formula; case; functional; remark; result
cyclo[CH2CHCHCHCH2CHCHCH] ring on Al-terminated CuAl2(001) (θ phase); -; RPBE//rev-vdW-DF2; the same calculation in rev-vdW-DF2 missed its lab check; energy of formation from CH4(g) and H2(g) 9.77 eV
a vacancy of W in amorphous W39Si23N38; mean over sites; PBEsol on r2SCAN geometries; "not checked against measurements; a learned potential made the glass; sites were chosen for an easy hop of the host's atom"; vacancy formation energy with μ_W = E_bulk(W) 1.41 eV
F at an interstitial site in amorphous In-Ga-Zn oxide (In:Ga:Zn = 2:2:1 at. ratio); site of a threefold-coordinated fluoride anion at charge -1, F bound to Zn at 2.01 Å and In at 2.24 and 2.27 Å, EF at the bottom of the conduction band, with respect to ½F2; HISS; "a learned potential made the glass; not checked against measurements; one site in one model"; formation energy at charge -1 -4.56 eV
Ti(HI)(NH) adsorbed on N/Ti-terminated TiN(100); -; rev-vdW-DF2; this method missed its lab check; formation energy ΔEf with respect to solid titanium and gaseous HI, NH3 and H2 -0.20 eV
F at an interstitial site in amorphous In-Ga-Zn oxide (In:Ga:Zn = 1:2:1 at. ratio); at a site where it rests at charge -1 as a fluoride ion, with F bonded to Ga at 1.81 Å, Fermi level at the conduction band minimum, against ½F2; hybrid DFT (HSE06); "a learned potential made the glass; not checked against measurements; one site in one model"; formation energy at charge -1 -3.32 eV
CH3CNCH on Ni-terminated δ-Ni2Si(100), indexed with b < a < c; -; r2SCAN+rVV10//rev-vdW-DF2; the same calculation in rev-vdW-DF2 missed its lab check; E_f [CH4(g)/NH3(g)/H2(g) reference] 4.36 eV
F_O defect in amorphous InGaZnO4 with a low mass density of 4.75 g cm⁻³; O site, d(O–Ga) = 1.83, 1.85 Å and d(O–Zn) = 1.90 Å in the pristine structure, EF = E_CBM, chemical potentials from ½F2 and ½O2; HSE06 (relaxed in HSE06); "a learned potential made the glass; not checked against measurements; one site in one model"; "formation energy at charge +1 -0.49 eV; formation energy at charge -1 0.18 eV"
NiO(dmap) adsorbed on Ni(111); dmap: 1-dimethylamino-2-propoxide; rev-vdW-DF2; this method missed its lab check; energy of formation from Ni(s), CH4(g), H2O(g), NH3(g) and H2(g) 3.74 eV
substitutional N at the O site in amorphous Ga2O3; O position with first-shell Ga at 1.86, 1.89, 1.96 Å in the undefected host, EF at the CB minimum, (1/2)N2 and (1/2)O2 as energy references; DFT (r2SCAN); "a learned potential made the glass; not checked against measurements, and a related check on crystals missed; one site in one model"; "formation energy at charge +1 6.41 eV; formation energy at charge -1 3.23 eV"
interstitial-type O defect near the boundary of non-crystalline HfO2 on non-crystalline InGaZnO4; 0.5 Å into the amorphous HfO2 from interface 1, bonded to 1 O + 1 Zn at charge +2, bonded to 1 Hf + 1 In + 1 Zn at charge -2, Fermi level at the VBM of amorphous InGaZnO4, against O2 molecules; DFT (r2SCAN); "one site in one model; includes a wider rearrangement of the stack; the defect moves or rebonds away from this site; not converged with the cell's size; its depth differs with its charge; not checked against measurements"; formation energy of the defect with charge q = -2 2.52 eV
AlHF/W(110) adsorption system; -; r2SCAN+rVV10//rev-vdW-DF2; the same calculation in rev-vdW-DF2 missed its lab check; formation energy with respect to solid Al and gas-phase HF -3.44 eV
Cl_i defect in amorphous Ga-Zn oxide, cation ratio Ga:Zn = 1:1; where at net charge -1 it sits as a chloride ion forming 2.39 Å, 2.46 Å and 2.75 Å Cl–Zn bonds, electron chemical potential at the CBM, referred to (1/2)Cl2; hybrid DFT (HSE06); "a learned potential made the glass; not checked against measurements; one site in one model"; formation energy at charge -1 -0.77 eV
RuHOF3/Ru(0001) adsorption system; -; r2SCAN+rVV10//rev-vdW-DF2; the same calculation in rev-vdW-DF2 missed its lab check; formation energy ΔEf with respect to solid ruthenium and gaseous HF, H2O and H2 -0.60 eV
interstitial F in amorphous In-Ga-Zn oxide (In:Ga:Zn = 2:1:2); at a site where it rests at charge -1 as a fluoride ion, with F bonded to Zn at 2.18 Å, In at 2.30 Å, In at 2.45 Å, Fermi level at the conduction band minimum, against ½F2; DD-PBE0; "a learned potential made the glass; not checked against measurements; one site in one model"; formation energy at charge -1 -3.34 eV
palladium vacancy defect in the amorphous phase of Pd80Si20; unweighted average over sites; RPBE on r2SCAN geometries; "not checked against measurements; a learned potential made the glass; sites were chosen for an easy hop of the host's atom"; vacancy formation energy with μ_Pd = E_bulk(Pd) 1.22 eV
MoCl on the (321) surface of molybdenum precovered with 7.2 chlorine atoms per nm²; lateral cell area: 1.11 nm²; RPBE//rev-vdW-DF2; "the same calculation in rev-vdW-DF2 missed its lab check on clean surfaces; the layer rearranges into a higher form than its reference, and a lower one may exist; an adsorbed state may be short-lived"; "E_form (ref. Mo(s), HCl(g), H2(g)) 0.72 eV; adsorption energy difference from the bare surface (positive if weaker) 2.16 eV"
Cp adsorbed on Si-terminated C54-TiSi2(111); -; RPBE//rev-vdW-DF2; "the same calculation in rev-vdW-DF2 missed its lab check; the surface itself rearranges"; energy of formation from CH4(g) and H2(g) 6.63 eV
SiHCl/Rh(211) adsorption system; -; rev-vdW-DF2; "this method missed its lab check; some starts fell apart, so it may be short-lived"; E_f [SiH4(g)/HCl(g)/H2(g) reference] -2.99 eV
interstitial-type O defect near the boundary of non-crystalline Al2O3 on non-crystalline InGaZn4O7; 2.5 Å into the amorphous InGaZn4O7 from interface 2, bonded to 3 In at charge 0, bonded to 3 In at charge -2, Fermi level at the VBM of amorphous InGaZn4O7, against O2 molecules; HISS; "one site in one model; includes a wider rearrangement of the stack; not converged with the cell's size; not checked against measurements"; formation energy of the defect with charge q = -2 5.44 eV
self-trapped hole center in the peroxide configuration (q = +2) in amorphous In-Ga-Zn oxide (10:1:1 cation ratio); within a few Å of a VBM O site (initial bond lengths: O–Zn 1.99 Å, O–In 2.00 and 2.05 Å), EF = E_CBM, vs. defect-free film; HSE06 (relaxed in HSE06); "a learned potential made the glass; not checked against measurements, and a related check on crystals missed; one site in one model; includes a lasting rearrangement of the glass"; formation energy at charge +2 2.57 eV
interstitial H in the near-interface region of the Al2O3/GaN(0001) system; 1.3 Å into the GaN from interface 1, the Ga face, (0001), of GaN against Al2O3, bonded to 1 N at charge +1, bonded to 1 Ga at charge -1, Fermi level at the VBM of GaN, against H2 molecules; DFT (r2SCAN); "one site in one model; not checked against measurements"; formation energy of the defect with charge q = +1 -0.30 eV
Ir(CH3C(O)CC(CH3)O)(CO)2 adsorbate on the Ir(211) slab; -; RPBE//rev-vdW-DF2; "the same calculation in rev-vdW-DF2 missed its lab check; some starts fell apart, so it may be short-lived"; formation energy ΔEf with respect to solid iridium and gaseous CH4, H2O and H2 8.47 eV
CHOH adsorbed on Al-terminated RuAl(100); -; RPBE//rev-vdW-DF2; the same calculation in rev-vdW-DF2 missed its lab check; E_f [CH4(g)/H2O(g)/H2(g) reference] 2.54 eV
one N atom replacing one O atom in amorphous In-Ga oxide (In:Ga atomic ratio 1:1); mean of 5 sites, defect anion surrounded by 2 In and 2 Ga, Fermi energy at the conduction band edge, with respect to 1/2 N2 and 1/2 O2; hybrid DFT (HSE06); "a learned potential made the glass; not checked against measurements, and a related check on crystals missed"; formation energy at charge -1 3.75 eV
H_i defect in amorphous In-Zn oxide, cation ratio In:Zn = 1:1; mean over 3 sites with 1 In around the site, Fermi level at the conduction band minimum, against ½H2; hybrid DFT (HSE06); "a learned potential made the glass; not checked against measurements; some of its traps are shallow in r2SCAN, and may ionise in a larger cell"; formation energy in charge state -1 (hydride configurations only for charge -1) 1.16 eV
one F atom replacing one O atom in amorphous In-Ga oxide (In:Ga atomic ratio 3:1); O site with Ga–O = 1.85 Å and In–O = 2.17, 2.31, 2.32 Å before defect formation, EF = E_CBM, chemical potentials from ½F2 and ½O2; DD-PBE0; "a learned potential made the glass; not checked against measurements; one site in one model"; formation energy at charge +1 -0.33 eV
CH3CHCH(ads) on CoSi2(110) with Co/Si termination; -; optB88-vdW//rev-vdW-DF2; the same calculation in rev-vdW-DF2 missed its lab check; energy of formation from CH4(g) and H2(g) 1.89 eV
interstitial H in amorphous In-Zn oxide (In:Zn = 1:2); mean over sites, Fermi level at the conduction band minimum, against ½H2; HSE06 (relaxed in HSE06); "a learned potential made the glass; not checked against measurements; some of its traps are shallow in r2SCAN, and may ionise in a larger cell"; "formation energy at charge -1 0.85 eV; formation energy in charge state -1 (hydride configurations only for charge -1) 1.23 eV"
single-atom H adsorbate on the Cu(111) facet; -; rev-vdW-DF2; this method missed its lab check; energy of formation from H2(g) -0.20 eV
O_i close to the Si(001)–Si4O5N2 boundary; 5.0 Å into the amorphous Si4O5N2 from interface 2, bonded to 1 N + 1 Si at charge 0, bonded to 2 Si at charge -2, Fermi level at the VBM of Si, against O2 molecules; HISS; "one site in one model; not converged with the cell's size; its depth differs with its charge; not checked against measurements"; formation energy of the defect with charge q = -1 0.93 eV
O_i defect in amorphous In-Ga oxide, cation ratio In:Ga = 2:1; at a site where it rests at charge 0 as a peroxide ion, with O bonded to In at 2.12 Å, In at 2.19 Å, and O bonded to In at 2.22 Å, In at 2.25 Å, In at 2.35 Å, Fermi level at the conduction band minimum, against ½O2; DD-PBE0; "a learned potential made the glass; not checked against measurements, and a related check on crystals missed; one site in one model"; "formation energy at charge 0 0.85 eV; formation energy at charge -2 -1.33 eV"
adsorbed Al(CH3)3Br on the Al-terminated γ-TiAl(110) surface; -; rev-vdW-DF2; this method missed its lab check; formation energy ΔEf with respect to solid aluminum and gaseous HBr, CH4 and H2 -0.13 eV